First-principles data

At the LDA level, the Mg-Ni-Au compound Mg2NiAu (space group #225) shows an E_form of -0.37 eV atom⁻¹.
According to PET-OMat-S (machine-learned potential), the V-W-Al compound V3W2Al (space group #123) has an E_form of -0.12 eV atom⁻¹.
According to r²SCAN, Cs2Li2Cd2TeSe3 (space group #5) has an E_form of -1.20 eV atom⁻¹.
According to PBEsol, magnesium lead sulfide (Mg2PbS3) (space group #164) has an E_form of -1.14 eV atom⁻¹.
Experimentally, Mn3Si (Fm-3m) has a formation enthalpy of -136.8 kJ/mol. According to vdW-DF2, Mn3Si (trimanganese silicide) (space group #194) (remark: not the ground state) has an E_form of -0.07 eV atom⁻¹.
At the r²SCAN level, the Pd-Cd-In compound Pd9Cd2In (space group #164) shows an E_form of -0.35 eV atom⁻¹.
According to BLYP, the Hf-Ag-Sn compound HfAgSn (space group #186) (remark: doubtful: it includes the strain energy of another functional's geometry) has an E_form of 0.08 eV atom⁻¹.
According to PBEsol, Au2B2STe2Se (space group #5) has an E_form of 0.10 eV atom⁻¹.